First-principles data

DFT (r2SCAN) gives CaYPtCu (space group Amm2) a DOS at E_F of 0.69 per eV per atom.
DFT (r2SCAN) gives MnPt2Au (space group I4/mmm) an electric field gradient V_zz at Mn of -1.44 ×10²¹ V/m², a (V_xx − V_yy)/V_zz at the Mn site of 0.00, a magnitude of C_Q(Mn) of 11.5 MHz and a highest pure quadrupole resonance frequency of manganese of 3.44 MHz.